SnGe11 in C222, -0.5% biaxial strain in the (010) plane / HSE06 / computed energy band gap 0.47 eV